crystal, symmetry, method, result
C6H10FNO4, P-1, r2SCAN+rVV10, H–O nearest-neighbor distance 0.98 Å; H–N nearest-neighbor distance 1.03 Å; C–H nearest-neighbor distance 1.09 Å; C–O nearest-neighbor distance 1.21 Å; C–F nearest-neighbor distance 1.38 Å
NbNaON, Pbcm, r²SCAN, Nb–O nearest-neighbor distance 1.88 Å; Nb–N nearest-neighbor distance 2.02 Å; Na–O nearest-neighbor distance 2.28 Å
VO2F, P1, r²SCAN, V–O nearest-neighbor distance 1.61 Å; V–F nearest-neighbor distance 1.82 Å
CrCeF5, C2/c, r2SCAN+U, Cr–F nearest-neighbor distance 1.96 Å; Ce–F nearest-neighbor distance 2.29 Å
Al9Pd3Ca2, Cmcm, r²SCAN, Pd–Al nearest-neighbor distance 2.58 Å; Ca–Al nearest-neighbor distance 3.06 Å
SrMg11Rh, C2/m, r²SCAN, Mg–Rh nearest-neighbor distance 2.79 Å; NN Mg–Mg separation 2.87 Å; Sr–Mg nearest-neighbor distance 3.59 Å
TlBaVF6, P3m1, r2SCAN+U, V–F nearest-neighbor distance 1.94 Å; Ba–F nearest-neighbor distance 2.78 Å; Tl–F nearest-neighbor distance 2.89 Å
La2FrF7, Cmmm, r²SCAN, La–F nearest-neighbor distance 2.35 Å; Fr–F nearest-neighbor distance 3.28 Å
Tl2O3, R-3c, r²SCAN, Tl–O nearest-neighbor distance 2.21 Å
NaLiNpF6, P-31c, r²SCAN, Li–F nearest-neighbor distance 2.04 Å; Np–F nearest-neighbor distance 2.17 Å; Na–F nearest-neighbor distance 2.31 Å
PtIrW2, Pmm2, r²SCAN, W–Ir nearest-neighbor distance 2.74 Å; W–Pt nearest-neighbor distance 2.74 Å
PuCu5Br12, C2/m, r2SCAN+rVV10, Cu–Br nearest-neighbor distance 2.44 Å; Pu–Br nearest-neighbor distance 2.79 Å
Mg2Cu5Zn, P4/mmm, r²SCAN, NN Cu–Cu separation 2.57 Å; Mg–Cu nearest-neighbor distance 2.57 Å; Cu–Zn nearest-neighbor distance 2.60 Å
Hf6SnBi, Pm-3, r²SCAN, NN Hf–Hf separation 2.77 Å; Hf–Sn nearest-neighbor distance 3.12 Å; Hf–Bi nearest-neighbor distance 3.14 Å
Sc8CP3Te4, R-3m, r²SCAN, Sc–C nearest-neighbor distance 2.42 Å; Sc–P nearest-neighbor distance 2.60 Å; Sc–Te nearest-neighbor distance 2.93 Å
Al3Ga2ZnTa2, P-4m2, r²SCAN, Ga–Al nearest-neighbor distance 2.68 Å; Ta–Al nearest-neighbor distance 2.68 Å; Zn–Ga nearest-neighbor distance 2.68 Å